Relaxed structures from a DFT study of the gas-phase protolysis MoCl4 + CH3CH2OH → Mo(CH3CH2O)Cl3 + HCl

They can include metastable forms and fragments. Learned potentials proposed many of the starting structures.

A free molecule (2 C, 3 Cl, 5 H, 1 Mo and 1 O atoms, triplet), relaxed in ωB97X-D3(BJ):
12
pbc="F F F"
Mo -0.06 -0.869 1.544
C -0.482 0.909 -1.07
H -1.393 0.299 -1.166
H -0.47 1.641 -1.892
H -0.534 1.482 -0.127
C 0.766 0.044 -1.124
H 1.679 0.653 -1.026
H 0.822 -0.515 -2.071
O 0.793 -0.936 -0.073
Cl -2.299 -1.112 1.491
Cl 0.458 0.972 2.734
Cl 0.719 -2.569 2.779

A free molecule (2 C, 3 Cl, 5 H, 1 Mo and 1 O atoms, singlet), relaxed in ωB97X-D3(BJ):
12
pbc="F F F"
Mo 1.747 -0.185 -0.319
C -1.389 0.51 -0.213
H -0.727 1.391 -0.164
H -1.389 0.123 -1.243
H -2.406 0.854 0.028
C -0.956 -0.562 0.774
H -0.941 -0.174 1.805
H -1.63 -1.431 0.739
O 0.361 -1.061 0.488
Cl 2.22 1.716 0.788
Cl 3.577 -1.464 -0.173
Cl 1.532 0.283 -2.51

The reactants' complex (2 C, 4 Cl, 6 H, 1 Mo and 1 O atoms, triplet), relaxed in ωB97X-D3(BJ):
14
pbc="F F F"
Mo -1.347 1.817 -0.332
Cl 0.67 2.659 -0.849
Cl -1.977 1.907 1.832
Cl -2.188 0.287 -1.743
Cl -2.574 3.575 -1.056
C 1.079 -2.01 0.376
H 1.872 -2.532 -0.181
H 0.162 -2.614 0.328
H 1.402 -1.94 1.428
C 0.852 -0.637 -0.223
H 1.759 -0.013 -0.197
H 0.51 -0.702 -1.265
O -0.212 0.054 0.471
H -0.008 0.151 1.411
